Simulation summary

Within r²SCAN, Zn₂TaN₃ (Cmc2₁, orthorhombic) is found to have a r2SCAN Boltzmann-transport lattice thermal conductivity κl along the best-conducting direction at room temperature of 25.06 W/mK.

Within r²SCAN, a (110)-oriented Ca₂PtO₄ surface (Pbam, orthorhombic) (remark: may be polar) is found to have a specific surface energy of 1.6 J m⁻².

Nb₄VO₁₂ (P1, triclinic) was studied in r2SCAN+U, where its ρ_calc equals 4.75 g/cm^3 and its energy above the convex hull of competing phases equals 49 meV atom⁻¹.

Within r2SCAN+U, Mg₃WO₆ (R3̄, rhombohedral) is found to have a ρ_calc of 5.37 g/cm^3 and an energy above the convex hull of competing phases of 34 meV atom⁻¹.

Mg₄ZrPd₁₅ (P4/mmm, tetragonal) was studied in r²SCAN, where its ρ_calc equals 9.64 g/cm^3, its energy above the convex hull of competing phases equals 9 meV atom⁻¹, its cohesive energy (E_coh) equals 4.25 eV/atom and its density of states at the Fermi level equals 0.79 per eV per atom.

Bi₂OSe₂ (P4/nmm, tetragonal) (temperature: 300, carriers: electrons, doping: 19) was studied in strained cells' stresses (r2SCAN+rVV10), where its longitudinal modulus used as AMSET input equals 98 GPa.

Within r²SCAN, Mg2CdZnS4 (Pmn21) (temperature: 300) is found to have a c-axis κ_lat at room temperature from first-principles Boltzmann transport (r²SCAN) of 8.12 W/mK.

ScZr2Sb (I-4) was studied in r²SCAN, where its compression modulus equals 93 GPa.

perovskite calcium stannate (wavelength: 266, thickness: 1200, diameter: 40, bias: 3, gap: G0W0, bands: semilocal) was studied in a photodiode's simulation (drift-diffusion, with G0W0's gap and AMSET on r2SCAN's bands) (remark: for evenly absorbed light, since the calculation absorbs none), where its photodiode cut-off frequency equals 0.99 GHz and its photodiode saturation current density equals 518.5 A/cm².

CaLaFeTaO₆ (Pc, monoclinic) was studied in r²SCAN, where its ρ_calc equals 6.80 g/cm^3, its energy above the convex hull of competing phases equals 36 meV atom⁻¹ and its cohesive energy (E_coh) equals 6.61 eV/atom.

The (113) surface of Pd6Ag3Ge (P21/m) was studied in r²SCAN, where its specific surface energy equals 1.2 J m⁻².

Sc₂Mg₂Hf (I4/mmm, tetragonal) was studied in r²SCAN, where its modulus of elasticity in shear equals 38 GPa and its E equals 93 GPa.

Li₈Mg (I4/mmm, tetragonal) was studied in r²SCAN, where its ρph(300 K) along the best-conducting direction (r2SCAN, SOC-corrected where applicable) equals 12.30 μΩ cm.

Within r2SCAN, from the Fermi surface, gamma-TiAl (P4/mmm) is found to have a mean intraband plasma frequency of 4.24 eV.

Within r2SCAN's bands fitted to HSE06's (with spin-orbit coupling), Ag₂CdSiTe₄ (I4̄2m, tetragonal) (temperature: 300, bands: hse06, carriers: holes, doping: 19) is found to have an energy gap Eg of the band structure used, at the HSE06+SOC level of 0.90 eV.

Li₂NiMnTi₂O₈ (C2/m, monoclinic) was studied in r2SCAN+U, where its MFP above which phonons contribute half of κL at room temperature from the Boltzmann transport equation with r²SCAN+U equals 24.5 nm, its four-phonon contribution to the total scattering rate of heat-carrying phonons at room temperature (BTE, r2SCAN+U) equals 13.0 % and its normalised phonon thermal conductivity κph/κph,bulk at grain size d = 50 nm and T = 300 K (r2SCAN+U) equals 62.7 %.

Within Boltzmann equation in the hybrid HSE06, Sc7In3N2 (I4/mmm) (temperature: 300) (remark: without scattering by electrons; metallic, and in good metals electrons carry most of the heat; the lattice part leaves out scattering by electrons, so may be too high) is found to have a direction-averaged lattice thermal conductivity κ_lat at room temperature from the HSE06 phonon BTE of 9.02 W/mK, a lattice thermal conductivity along the least conductive direction at room temperature (BTE, HSE06) of 2.95 W/mK and a max/min LTC anisotropy at room temperature (DFT-HSE06 + BTE) of 4.08.

ordered Sn₀.₅Ge₀.₅Te (R3m, rhombohedral) was studied in perturbation theory (r2SCAN), where its optical dielectric constant (AMSET input) equals 39.5.

Sr₅P₈ (C2/m, monoclinic) was studied in HSE, where its theoretical Eg (direct) equals 1.93 eV.

Within MPB, on r2SCAN+rVV10 with the gap of HSE06, ordered MgSe₀.₇₅S₀.₂₅ (R3m, rhombohedral) is found to have a smallest distance between the centers of two waveguides for 633 nm light of 1005 nm.

Within r²SCAN, BaLu₂O₄ (Cmcm, orthorhombic) is found to have a modulus of elasticity in shear of 66 GPa and an E of 170 GPa.

HfRhGe (P6̄2m, hexagonal) was studied in r²SCAN, where its cell volume per atom equals 16 Å3/atom.

Within Meep, on r2SCAN+rVV10, Ba2MgIr4Ge4 (Cmcm) (gap: HSE06, wavelength: 193, period: 100, width: 30, height: 150) is found to have a polarization extinction ratio (PER) of the wire grid at 193 nm of 23.6 dB and a wire-grid polarizer transmittance at 193 nm of 28 %.

Within HSE, BaBi2Ta2O9 (Fmm2) is found to have a theoretical VBM–CBM gap of 3.8 eV.

CaRhGe (P4/nmm, tetragonal) was studied in r²SCAN, where its magnetic moment equals 0.0 μB/atom.

Within r2SCAN+rVV10, Ca2Rh3Bi5 (Ibam) is found to have a theoretical VBM–CBM gap of 0.0 eV.

a (110)-oriented Ta₈W surface (I4/mmm, tetragonal) was studied in r2SCAN+rVV10, where its work function φ equals 4.9 eV.

Within r2SCAN+rVV10, Ba₂SnTe₃ (C2/m, monoclinic) is found to have a modulus of elasticity in shear of 19 GPa and an E of 48 GPa.

defect chalcopyrite mercury gallium selenide was studied in r2SCANh, where its heat of formation equals -0.6 eV/atom.

Sr₃Ag₄Ga₄ (Immm, orthorhombic) (gap: HSE06, wavelength: 365, period: 100, width: 30, height: 150) was studied in r2SCAN, with independent particles, where its film RI at 365 nm equals 1.11 and its film k at 365 nm equals 1.50.

a (211)-oriented ScMo surface (Pm3̄m, cubic) was studied in GGA-PBEsol, where its work function φ equals 3.2 eV.

Within r2SCAN+rVV10, La₄Zn₂O (I4/mmm, tetragonal) is found to have a modulus of elasticity in shear of 23 GPa and an E of 61 GPa.